{"compound": "SiBrI2* → SiI2* + Br* on the Si-terminated NbSi2(10-12) surface", "method": "harmonic transition-state theory on optB88-vdW//rev-vdW-DF2", "remark": "the same calculation in rev-vdW-DF2 missed its lab check on barriers", "log10 of the forward rate constant in s⁻¹ (200 °C)": 9.2, "log10 of the forward rate constant in s⁻¹ (300 °C)": 9.8, "log10 of the forward rate constant in s⁻¹ (400 °C)": 10.2}
{"compound": "the reaction Rh(CH2CHCHCH)* → Rh* + CH2CHCHCH* on Rh(111)", "method": "optB88-vdW//rev-vdW-DF2", "remark": "this method puts whole depositions too far uphill", "reaction energy (each species adsorbed separately) [eV]": 0.24}
{"compound": "gaseous Si3H8", "method": "PBE0-D3(BJ)", "Si-H distance [Å]": 1.49, "Si-Si distance [Å]": 2.34}
{"compound": "P solute at the Cu(111)∥bcc-Ta(110) CSL interface", "system": "substituting on the most open Cu site, one solute atom per 0.78 nm², matched at 14:10 surface cells, rotated by 10.2°, Ta strained by 3.1% and -2.7%", "method": "r2SCAN", "remark": "not checked against measurements; an idealized interface, with no sites tried inside the Ta", "segregation energy from a substitutional site in bulk Cu (negative if bound) [eV]": -0.78}
{"compound": "GaAs (space group F-43m) doped with 6.9×10²⁰ cm⁻³ S occupying 3.12% of the As sublattice", "system": "periodic charge-neutral doping, pristine r2SCAN lattice constants, SOC not included", "method": "r2SCAN", "remark": "not checked against measurements", "shift of the valence band edge on doping (aligned at the host's cores) [eV]": -0.080, "spectral weight kept by the valence band edge [%]": 98, "share of the valence band edge on S [%]": 1.3, "shift of the conduction band edge on doping (aligned at the host's cores) [eV]": -0.158, "spectral weight kept by the conduction band edge [%]": 86, "share of the conduction band edge on S [%]": 3.2}
{"compound": "clean (100) surface of TiN", "system": "surface Ti atom (bonded to 5 N, and to S of the adsorbate; 0.1 Å below the adsorbate-free surface's top heavy atom) beside intact adsorbed MeSH, adsorbed at a surface density of 0.86 × 10¹⁴ per cm²", "method": "r²SCAN ΔSCF on r²SCAN+rVV10 geometries", "remark": "its lab check passed, but had no case like this; its calibration, in a metal, may not carry over", "core-level Ti 2p3/2 binding energy (from the Fermi level, calibrated to one measured line) [eV]": 454.80}
{"compound": "OH-terminated amorphous SiO2 (4.1 OH nm⁻²)", "system": "reaction [CHO2]* + MoCl5 → Cl* + [CHO2]MoCl4 at a full inhibitor layer of HCOOH (bound by HCOOH + OH* → CHO2* + H2O; 4.1 per nm²), supercell area 1.45 nm², p_gas = 10 Pa", "method": "transition-state theory on r²SCAN+rVV10", "remark": "not checked against measurements; an unconfirmed saddle; one patch of a glass that a learned potential made; the slab has a lower form; with estimated vibrations", "Arrhenius activation energy of the reaction from the adsorbed state (400 °C) [eV]": 1.25, "log10 of the prefactor of the reaction from the adsorbed state in s⁻¹ (400 °C)": 13.2, "log10 of the rate constant of the reaction from the adsorbed state in s⁻¹ (400 °C)": 3.8, "log10 of the reverse rate constant in s⁻¹ (400 °C)": 7.2, "log10 of the reaction probability per collision (400 °C)": -7.1}
{"compound": "bare Mo(110)", "system": "ordered monolayer of the amine C18H39N (R-NH2 → RNH2*, R = octadecyl)", "method": "optB88-vdW on rev-vdW-DF2 geometries", "remark": "not checked against measurements; a small difference, which magnifies errors", "reaction energy per added molecule (on going from 3.58 to 4.09 per nm², negative if favourable) [eV]": -2.4, "reaction energy per added molecule (on going from 4.09 to 4.77 per nm², negative if favourable) [eV]": -2.9}
{"compound": "InP", "system": "Ga substitutional on In", "method": "HSE06", "only stable charge [e]": 0.00}
{"compound": "a-InGaZnO4 model prepared by cooling at 3 K/ps", "system": "Zn atom (bonded to 4 O; 3.85 Å from the defect) at an O vacancy holding one H (charge +1; as H on metal; the missing O was bonded to 2 In and 1 Ga; nearest metals Ga at 1.8 Å, In at 2.0 Å, In at 2.4 Å, Zn at 3.2 Å and Zn at 3.3 Å)", "method": "HSE06 on r²SCAN geometries", "remark": "such values missed their lab check; a learned potential made the glass", "quadrupole coupling C_Q of ⁶⁷Zn [MHz]": -10.0}
{"compound": "gas-phase reaction TaEt2 → TaEt + Et", "method": "a collision-limit estimate on ωB97M-V//PBE0-D3(BJ)", "remark": "not checked against measurements", "log10 of an upper bound on the high-pressure rate constant in s⁻¹ (200 °C)": -13.2, "log10 of an upper bound on the high-pressure rate constant in s⁻¹ (300 °C)": -7.4, "log10 of an upper bound on the high-pressure rate constant in s⁻¹ (400 °C)": -3.4}
{"compound": "a regular As-As bond near the interface of Al2O3 on As-terminated In0.5Ga0.5As(001)", "system": "1.2 Å into the In0.5Ga0.5As from interface 2, the lower As-terminated (001) face of In0.5Ga0.5As against Al2O3, total charge +1, reaction: among the atoms of As-H-As, a step that breaks As-As and As-H and forms As-As and O-H", "method": "HSE06 + transition-state theory with a kT/h prefactor", "remark": "one path at one site in one model; a more direct path may be much lower; more than one step, with one saddle converged; not checked against measurements", "log10 of the zero-point-corrected forward rate per second (at 125 °C)": -9.4, "log10 of the zero-point-corrected forward rate per second (at 400 °C)": -0.1, "log10 of the zero-point-corrected reverse rate per second (at 125 °C)": 5.7, "log10 of the zero-point-corrected reverse rate per second (at 400 °C)": 8.9}
{"compound": "reaction Cu(dmap)2* → Cu(CH3N(CH3)CH2C(CH3)O)(dmap)* + H* on Al-terminated θ-CuAl2(001) precovered with 1.6 dmap per nm²", "system": "1.83 nm² cell, dmap: 1-dimethylamino-2-propoxide", "method": "harmonic transition-state theory on r²SCAN+rVV10//rev-vdW-DF2", "remark": "the same calculation in rev-vdW-DF2 missed its lab check on clean surfaces' barriers; the layer rearranges into a higher form than its reference, and a lower one may exist; may be too fast, as any rise to the separated fragments isn't counted", "log10 of the forward rate constant in s⁻¹ (200 °C)": 2.5, "log10 of the forward rate constant in s⁻¹ (300 °C)": 4.4, "log10 of the forward rate constant in s⁻¹ (400 °C)": 5.8, "log10 of the reaction probability per collision from the gas (300 °C, if the layer doesn't block it)": 0.0}
{"compound": "gas-phase ion-pair formation e⁻ + Al(SiMe3)Cl → AlCl⁻ + SiMe3⁺ + e⁻", "method": "PBE0-D3(BJ)//ωB97X-D3(BJ)", "remark": "not checked against measurements", "thermochemical threshold energy at 0 K [eV]": 7.17}
{"compound": "gaseous AlHEt", "system": "name: ethylhydridoaluminium", "method": "binary-encounter-Bethe (BEB) theory on Hartree-Fock orbitals with an ωB97M-V threshold", "remark": "not checked against measurements", "total electron-impact ionization cross section at 50 eV [Å²]": 9.62, "total electron-impact ionization cross section at 70 eV [Å²]": 9.72, "total electron-impact ionization cross section at 100 eV [Å²]": 9.10, "total electron-impact ionization cross section at 200 eV [Å²]": 6.84, "total electron-impact ionization cross section at 500 eV [Å²]": 3.85, "total electron-impact ionization cross section at 1000 eV [Å²]": 2.30}
{"compound": "O vacancy in amorphous In–Ga–O with a cation ratio In:Ga of 1:2", "system": "mean over 6 sites with 3 Ga around the O site, Fermi level at the conduction band minimum, against ½O2", "method": "HSE06", "remark": "a learned potential made the glass; not checked against measurements; some of its traps are shallow in r2SCAN, and may ionise in a larger cell", "formation energy (charge 0) [eV]": 3.80}
{"compound": "orthorhombic ScAlGe", "space_group": "Cmcm", "system": "at the r2SCAN equilibrium geometry, lattice constants ordered a < c < b", "method": "HSE06", "product ρλ of resistivity and mean free path (constant mean free path, along a) [×10⁻¹⁶ Ω m²]": 14.0, "product ρλ of resistivity and mean free path (constant mean free path, along b) [×10⁻¹⁶ Ω m²]": 25.2, "product ρλ of resistivity and mean free path (constant mean free path, along c) [×10⁻¹⁶ Ω m²]": 23.6, "product ρλ of resistivity and mean free path (constant mean free path, from the conductivity's mean over directions) [×10⁻¹⁶ Ω m²]": 19.6}
{"compound": "AlMe2Cl adsorbed on Si(111), with one CH3 on each top Si atom", "system": "molecular adsorption, coverage 0.87 nm⁻²", "method": "CCSD(T)-corrected RPA+rSE//r²SCAN+rVV10", "remark": "not checked against measurements; counts from the monomer, though the vapour can be largely dimers", "adsorption energy (negative if bound) [eV]": -0.42}
{"compound": "the gas-phase ion-pair formation e⁻ + ReO(NMe2) → Re(NMe2)⁺ + O⁻ + e⁻", "method": "CCSD(T)//ωB97X-D3(BJ)", "remark": "not checked against measurements; some of this molecule's thresholds have a large triples correction; a ground state's spin is unsure", "thermochemical threshold energy at 0 K [eV]": 12.34}
{"compound": "hydroxylated monoclinic HfO2(-111), with 2.3 terminal OH and 2.3 bridging OH per nm²", "system": "reaction O-H* + Ta(NMe2)5 → O-Ta(NMe2)4* + HNMe2 (first ligand exchange), 1.31 nm² cell", "method": "r²SCAN+rVV10", "H-N distance at the transition state (a bond that the reaction forms) [Å]": 1.52, "Ta-O distance at the transition state (a bond that the reaction forms) [Å]": 2.20, "O-H distance at the transition state (a bond that the reaction breaks) [Å]": 1.09, "Ta-N distance at the transition state (a bond that the reaction breaks) [Å]": 2.27, "lower bound on the transition state's imaginary frequency [cm-1]": 189}
{"compound": "O vacancy in amorphous In–Zn–O with a cation ratio In:Zn of 1:2", "system": "averaged over O sites with 1 In + 2 Zn neighbours", "method": "r2SCAN", "remark": "a learned potential made the glass; not checked against measurements", "energy relative to the average O site (charge +2) [eV]": 0.02}
{"compound": "cubic NiSi2", "space_group": "Fm-3m", "system": "interstitial Si, interstitial void site, not a split interstitial, lowest-energy configuration found", "method": "PBEsol + dilute-defect thermodynamics", "remark": "not checked against measurements; which defect holds an off-stoichiometry is unsure", "effective (Arrhenius) formation energy at 300 °C (stoichiometric crystal) [eV]": 3.65, "effective (Arrhenius) formation energy at 300 °C (0.2 at.% excess Ni) [eV]": 3.94, "effective (Arrhenius) formation energy at 300 °C (0.2 at.% excess Si) [eV]": 3.23}
{"compound": "gas-phase reaction MoOBr4 → MoBr4 + O", "method": "a collision-limit estimate on PBE0-D3(BJ)", "remark": "not checked against measurements", "log10 of an upper bound on the high-pressure rate constant in s⁻¹ (200 °C)": -29.8, "log10 of an upper bound on the high-pressure rate constant in s⁻¹ (300 °C)": -21.7, "log10 of an upper bound on the high-pressure rate constant in s⁻¹ (400 °C)": -16.0}
{"compound": "a parallel bilayer of H-MoTe2 midway between AbA BcB and AbA CaC stacking", "system": "at -2% biaxial strain, sites lettered from the bottom, anions in capitals", "method": "HSE06-D3(BJ) on r²SCAN+rVV10 geometries", "remark": "not checked against measurements; sensitive to the layer spacing, which this method didn't relax", "energy relative to AbA BcB stacking [meV per unit cell]": 38.13}
{"compound": "clean (110) facet of W", "system": "reaction HfCl4 → HfCl3* + Cl* at a full inhibitor layer of butanethiol (bound by BuSH → C4H9* + S* + ½ H2; 2.7 per nm²), supercell area 1.48 nm², p_gas = 10 Pa", "method": "transition-state theory on rev-vdW-DF2//r²SCAN+rVV10", "remark": "not checked against measurements; from a constrained structure, not a true saddle; the inhibitors move aside, over an unknown barrier; the top may be a constrained point on the way into the layer; with estimated vibrations", "Arrhenius activation energy of the reaction from the adsorbed state (250 °C) [eV]": 0.25, "log10 of the rate constant of the reaction from the adsorbed state in s⁻¹ (250 °C)": 9.4, "log10 of the reverse rate constant in s⁻¹ (250 °C)": 9.2, "log10 of the forward rate per site in s⁻¹, ignoring the reverse reaction (250 °C)": 1.0}
{"compound": "a parallel bilayer of MoSe2 sliding from AbA BcB to AbA CaC stacking", "system": "at -1% biaxial strain, sites lettered from the bottom, anions in capitals", "method": "rev-vdW-DF2", "remark": "not checked against measurements; sensitive to the choice of valence shells", "energy of a shear domain wall (Frenkel-Kontorova model) [eV/nm]": 0.936, "energy of a tensile domain wall (Frenkel-Kontorova model) [eV/nm]": 1.491, "width of a tensile domain wall (Frenkel-Kontorova model) [nm]": 6.19}
{"compound": "cubic Y2O3", "space_group": "Ia-3", "system": "Se on O's site", "method": "r²SCAN with HSE06 band edges", "remark": "an unsure finite-size correction; the host's gap may be too narrow", "transition level above valence band (+4/+2) [eV]": 1.10, "transition level below conduction band (+4/+2) [eV]": 4.56}
{"compound": "AlH(acac)* on Al–Sc-terminated Al3Sc(111)", "system": "acac: acetylacetonate", "method": "rev-vdW-DF2", "Al-H bond length within the adsorbate [Å]": 1.66}
{"compound": "WGe2", "space_group": "Pnma", "system": "r2SCAN structure, axes b < a < c", "method": "LAK", "ballistic conductance per area (across the (111) plane) [×10¹⁵ S/m²]": 0.100}
{"compound": "free pair of neutral boron and palladium atoms", "system": "state: lowest found, ratio: interaction energy / unscreened nuclear repulsion energy", "method": "scalar-relativistic r²SCAN", "remark": "not checked against measurements", "screening function (0.125 Å apart)": 0.397, "screening function (0.15 Å apart)": 0.345, "screening function (0.2 Å apart)": 0.272, "screening function (0.25 Å apart)": 0.217, "screening function (0.3 Å apart)": 0.171, "screening function (0.35 Å apart)": 0.136}
{"compound": "TaF5 adsorbed on hydroxylated monoclinic ZrO2(-111), with 4.5 bridging OH per nm²", "system": "coverage 0.75 per nm², intact", "method": "RPBE-D3//r²SCAN+rVV10", "remark": "not checked against measurements; counts from the monomer, though the vapour can be largely dimers; a bond of the surface opens", "adsorption energy (negative if bound) [eV]": -2.59}
{"compound": "gas-phase dissociative ionization e⁻ + TiF3(NMe2) → TiF3⁺ + NMe2 + 2 e⁻", "method": "r²SCAN-D4//ωB97X-D3(BJ)", "remark": "not checked against measurements", "thermochemical threshold energy at 0 K [eV]": 12.32}